{"formula": "Ga2S5Zn2", "sg": "C2, #5", "xc": "r²SCAN+rVV10", "formation energy [eV/atom]": -0.9}
{"formula": "NaScSe2", "sg": "R-3m, #166", "xc": "r²SCAN+rVV10", "formation energy [eV/atom]": -1.9}
{"formula": "SnS containing 10^20 Na atoms/cm³, grown at 700 °C and anion richness 1 (0 = anion-poor, 1 = anion-rich)", "xc": "VASP (PBEsol)", "log10 of the holes per cm³": 20.25, "log10 of the solubility per cm³": 20.73, "supersaturation [eV]": -0.312}
{"formula": "InRhV2O8", "sg": "Pmma", "case": "N on O's site", "xc": "the study of a defect (r²SCAN, against HSE06's band edges)", "defect's formation energy in mid-gap, under the growth that favours it [eV]": 2.52, "peak energy of the acceptor's emission [eV]": 1.24, "defect's classical barrier to capture [eV]": 1.02}
{"formula": "LiBr·H2O", "sg": "Cmcm, #63", "xc": "r2SCAN", "magnetic moment [μB/atom]": 0.0}
{"formula": "(10-1)-oriented AgLiO2 surface", "sg": "C2/m, #12", "xc": "r²SCAN+rVV10", "ionization potential [eV]": 6.3}
{"formula": "C4Hf3W", "sg": "Cmmm, #65", "xc": "r2SCAN", "volume [Å³/atom]": 12}
{"formula": "PtBiSb", "sg": "Pca21", "xc": "r²SCAN+rVV10", "magnetic moment [μB/atom]": 0.0}